rVV10 predicts that monoclinic MgBiSbF8 (space group Cm, monoclinic) (remark: doubtful) has a hole effective mass mh* harmonically averaged over directions of 2.135 mₑ. DFT-HSE06 predicts that hexagonal TaNiGe (space group P63mc, hexagonal) has a density of electronic states g(E) within roughly 0.2 eV on either side of the Fermi level of 0.173 states/eV per atom. DFT-PBEsol predicts that orthorhombic Sr3Hf2TiPt6 (space group Cmmm, orthorhombic) has a ΔHf of -0.8 eV atom⁻¹. DFT-PBEsol gives YAsO3 (space group R3m) a computed E_gap of 4.1 eV. WC predicts that NbSi (space group Pnma) (remark: doubtful: it includes the strain energy of another functional's geometry) has a relative energy E_rel (reference: Cmcm structure) of 16.19 meV per atom. GFN1-xTB (tight binding) predicts that hexagonal Ti2S (space group P63/mmc, hexagonal) has a lowest zone-center optical phonon frequency (negative if imaginary) of 116.0 cm⁻¹. PET-MAD-S 1.6 (machine-learned potential) predicts that hexagonal LaAgSb (space group P-6m2, hexagonal) (remark: without LO-TO splitting) has a highest Γ-point phonon frequency of 174 cm⁻¹. DFT-PBEsol predicts that trigonal ScInAlN3 (space group P3m1, trigonal) (at 2 GPa) (remark: without LO-TO splitting) has a highest Γ-point phonon frequency of 669 cm⁻¹. optB88-vdW gives orthorhombic Zr2Zn3Ga (space group Pmm2, orthorhombic) a density of electronic states g(E) within roughly 0.2 eV on either side of the Fermi level of 0.537 states/eV per atom. SevenNet-l3i5 (machine-learned potential) predicts that trigonal CaLa2Te3 (space group P-3m1, trigonal) has a V/N of 34 A^3/atom. DFT (LDA) gives Cs2MgZnAg2Se4 (space group C222) a V/N of 27 A^3/atom. DFT-PBEsol gives monoclinic SrSnNb2O8 (space group C2/m, monoclinic) a VRH shear modulus G of 26.16 GPa, an aggregate Young's modulus Y (VRH) of 66.16 GPa, a polycrystalline Poisson's ratio ν (Hill average) of 0.265, an aggregate compressional wave velocity VP of 4.304 km/s and an aggregate shear-wave velocity VS of 2.436 km/s. DFT-PBEsol predicts that rhombohedral BaSrNiGa (space group R3m, rhombohedral) (at 2 GPa) has a lowest zone-center optical phonon frequency (negative if imaginary) of 56.80 cm⁻¹. DFT-PBEsol predicts that cubic RbNbF3 (space group Pm-3m, cubic) (lattice parameters set to RbVF3 values) (remark: doubtful: the cells may be in different spin or electronic states, so their differences needn't come from the stated change) has an ω_max(Γ) of the simulation cell of 600.4 cm⁻¹. DFT-r2SCAN gives YMoN3 (space group Ama2) (-1.5% biaxial strain in the (010) plane) an εs of 23. SG4 predicts that trigonal InGa2P3 (space group P3m1, trigonal) ((0001) biaxial strain, ε = +1.6%) has an E(ε) − E(0) of 5.348 meV per atom and a direction-averaged in-plane stress σip (positive for tension) of 2.508 GPa. TASK gives In2Al3As5 (space group R3m) a computed direct gap Eg,dir of 2.003 eV. DFT-PBEsol predicts that tetragonal Nb2CrZn (space group P4/mmm, tetragonal) has a lowest zone-center optical phonon frequency (negative if imaginary) of 124.7 cm⁻¹. DFT-PBEsol gives orthorhombic Zr6Ta3Ir2Rh (space group Cmmm, orthorhombic) (+2.25% equibiaxial strain in (100), other strain components zero) (remark: without LO-TO splitting) a highest Γ-point phonon frequency of 202 cm⁻¹. DFT-PBEsol predicts that trigonal Cd5HgSe4Te2 (space group P3m1, trigonal) (+4.5% strain applied along the [11-20] axis) has a V/N of 30 A^3/atom. HISS gives MgY2ScAs (space group P4/mmm) a computed E_gap of 0.0 eV. r2SCAN+SOC gives tetragonal La2PdCu (space group P4/mmm, tetragonal) a computed E_gap of 0.0 eV. DFT-HSE06 predicts that tetragonal ordered Cd0.25Zn0.75Te (space group P-4m2, tetragonal) (+1.6% equibiaxial strain in (001), other strain components zero) has a computed direct gap Eg,dir of 1.854 eV. DFT-r2SCAN gives cubic ordered VCoSi0.25Ge0.75 (space group P-43m, cubic) (at 4 GPa) (remark: without LO-TO splitting) a highest Γ-point phonon frequency of 398 cm⁻¹. BEEF-vdW gives hexagonal KBrF2 (space group P63/mmc, hexagonal) a V/N of 26 A^3/atom. HSE06+D3(BJ) gives rhombohedral Mg2SCl2 (space group R-3m, rhombohedral) a computed E_gap of 5.2 eV. WC gives monoclinic ZnBr3 (space group C2, monoclinic) (remark: without LO-TO splitting) a highest Γ-point phonon frequency of 230 cm⁻¹. r2SCAN+D3(BJ) predicts that monoclinic SbAsTe3 (space group Cm, monoclinic) has a mean first-shell distance ⟨R⟩ for the Sb site of 2.991 Å. HSEsol predicts that ZrPd2P2 (space group P-3m1) has a computed E_gap of 0.0 eV. DFT-PBEsol gives tetragonal GaAl2N2P (space group I-4m2, tetragonal) a ΔHf of -0.7 eV atom⁻¹. DFT-PBEsol gives Ti2Rh (space group I4/mmm) (+1% biaxial strain in the (100) plane, other dimensions held) a computed E_gap of 0.0 eV. Experiment gives unstrained Ti2Rh (phase not stated) a band gap of 0 eV (a metal, no gap). PET-OMAD-S (machine-learned potential) gives trigonal Nb2Ru (space group P-3m1, trigonal) (at 2 GPa) (remark: without LO-TO splitting) a highest Γ-point phonon frequency of 238 cm⁻¹.